amorphous SiO₂ capped with amorphous Al₂O₃, O atom (bonded to 3 Al at 1.74 to 1.84 Å; 2.1 Å from the defect's centre; 1.8 Å into the amorphous Al2O3 from the interface) at an O vacancy (charge 0; 0.5 Å into the amorphous Al2O3 from the interface) in a stack
functional: DFT-HSE06
remark: one small model of the interface
oxygen partial atomic charge (IAO scheme, ground state): -0.91 e

ZrCpCl adsorbed on Al-terminated D023-ZrAl3(110)
functional: rev-vdW-DF2
q_ads (Bader): 0.04 e
change in work function due to adsorption of one adsorbate per 1.47 nm²: -0.24 eV
largest harmonic frequency of the adsorbed species: 3157 1/cm

polar o-Hf₀.₂₅Zr₀.₇₅O₂ with 6.25% of the cations replaced by Ca and 3.12% of the O sites left vacant as compensation, zero stress, one Zr₂₃Hf₇Ca₂O₆₂ SQS supercell, coherent switching, oxygen moving across the cation planes, Pbcm pathway
functional: DFT (LDA)
remark: the same calculation in r2SCAN+rVV10 missed its lab check; real films switch at far lower fields
forward intrinsic coercive field (maximum-slope estimate from the switching path): 17.5 MV/cm
intrinsic coercive field from the maximum slope of the switching path, backward: 17.4 MV/cm

OH-terminated amorphous SiO₂ (4.1 OH nm⁻²), reaction O-H* + O-PO(OMe)2* → (O)2PO(OMe)* + MeOH (later ligand exchange; following O-H* + PO(OMe)3 → O-PO(OMe)2* + MeOH; the grafted P is bonded to one O of the surface), simulation cell of area 1.45 nm²
functional: HSE06-D3(BJ)//r²SCAN+rVV10
remark: not checked against measurements; one patch of a glass that a learned potential made
reaction energy to the separated products: 0.83 eV
best-site reaction energy to the separated products: 0.70 eV
ΔE to the adsorbed products (before desorption): 0.50 eV
ΔE_des (gaseous product): 0.34 eV

CdS in F4̄3m, no. 216, under uniaxial tension along [111], all other stress components relaxed
functional: DFT-r2SCAN
strain energy at 1% tensile strain: 0.6 meV atom⁻¹
strain energy at 2.5% tensile strain: 3.5 meV atom⁻¹
strain energy at 5% tensile strain: 14.0 meV atom⁻¹
strain energy at 7.5% tensile strain: 31.6 meV atom⁻¹
strain energy at 10% tensile strain: 56.1 meV atom⁻¹
strain energy at 12.5% tensile strain: 87.2 meV atom⁻¹

Cl diffusion along the fcc Cu Σ3[11̄0](111) STGB
functional: RPBE
remark: the same calculation in r2SCAN missed its lab check
migration barrier of the Cl_Cu–V_Cu complex in the [11̄0] direction: 0.97 eV
migration barrier of the Cl_Cu–V_Cu complex in the [112̄] direction: 0.97 eV

reaction Ni(acac)2* → Ni(acac)* + acac* on Al/Ni-terminated NiAl(110) precovered with 1.8 CH3CH(CH2)CH3 per nm², 1.64 nm² cell, acac: acetylacetonate
functional: rev-vdW-DF2
remark: this method missed its lab check on clean surfaces' barriers; the barrier may be far too high, as the top wasn't joined to the reactant; no saddle, as the path falls straight to the products
activation energy along the proposed path, from the adsorbed reactant: 0.41 eV
highest energy on the proposed pathway, relative to the vapour-phase reactant: -1.53 eV

polar o-HfO₂ with 6.25% of the cations replaced by Tm and 1.56% of the O sites left vacant as compensation, zero stress, single Hf₃₀Tm₂O₆₃ SQS cell, homogeneous polarization switching with polar and spacer layers interchanged
functional: DFT-r2SCAN
remark: the same calculation in r2SCAN+rVV10 missed its lab check; another path to the same state is lower; real films switch at far lower fields
forward intrinsic coercive field (maximum-slope estimate from the switching path): 14.1 MV/cm
intrinsic coercive field from the maximum slope of the switching path, backward: 12.2 MV/cm

MoSi₂ (C11b), (112)[11̄0] symmetric tilt GB, Ag on Si site, one impurity atom per 0.82 nm²
functional: DFT-r2SCAN
remark: not checked against measurements
effect of solute on work of separation, per solute atom, Rice-Wang (positive = cohesion-enhancing, negative = embrittling), ground-state solute site on either fracture surface: -1.31 eV
areal change in separation energy caused by the solute, for the most favorable site on either fracture surface: -0.26 J m-2
E(solute at its most stable site on either fracture surface) − E(solute substituted in bulk MoSi₂): -2.22 eV

heavily beryllium-doped 3C-SiC (F-43m) with 1.56% silicon-site substitution (7.6×10²⁰ cm⁻³), ordered neutral dopants, r2SCAN lattice parameters of the pristine host, site symmetry 3m, spin-orbit coupling neglected
functional: LAK on r²SCAN geometries
remark: the same calculation in HSE06 missed its lab check; another form is close in energy, and other methods may prefer it
calculated energy gap change due to doping, between the band edges of host character: -0.018 eV

reaction Rh(C2H4)2(Cp)* → Rh(cyclo[CCHCHCHCH])(C2H4)2* + H* on Rh(111) precovered with 7.6 CO per nm², A = 1.57 nm²
functional: r²SCAN+rVV10//rev-vdW-DF2
remark: the same calculation in rev-vdW-DF2 missed its lab check on clean surfaces' barriers; the slab's lower magnetic state isn't used
intrinsic activation energy of the surface step, from the adsorbed reactant: 0.99 eV
ΔETS relative to the clean surface (gas-phase reference for both): -0.47 eV

CH₄* → CH₃* + H* step on an Ir(211) surface pre-dosed with 8.2 CH₃ per nm², A = 1.09 nm²
functional: harmonic transition-state theory on optB88-vdW//rev-vdW-DF2
remark: the same calculation in rev-vdW-DF2 missed its lab check on clean surfaces' barriers; the barrier may be too high, as the path starts above the reactants' lowest state
log10 k_fwd (s⁻¹) at 200 °C: -5.0
log10 k_fwd (s⁻¹) at 300 °C: -2.5
log10 k_fwd (s⁻¹) at 400 °C: -0.8
300 °C reverse rate constant per site at unit coverages, log10(k/s⁻¹): 8.1
decadic logarithm of the reactive sticking coefficient at 300 °C in the absence of blocking by the layer: -13.4